Simulation summary

At the MACE-MPA-0 (machine-learned potential) level, ZrTaAg8 (space group Cmmm) shows a lowest optical phonon at the zone centre (negative if imaginary) of 56.83 cm⁻¹.
According to SevenNet-l3i5 (machine-learned potential), monoclinic Sr3RhC3P2N (space group #6) has a lowest optical phonon at the zone centre (negative if imaginary) of 39.74 cm⁻¹.
At the PBEsol level, orthorhombic SrPdFeAl5 (space group #44) shows a lowest optical phonon at the zone centre (negative if imaginary) of 91.13 cm⁻¹.
At the r2SCAN level, hexagonal InCuAl2O4 (space group #187) (-2.25% [11-20] uniaxial strain) shows a lowest optical phonon at the zone centre (negative if imaginary) of 60.92 cm⁻¹.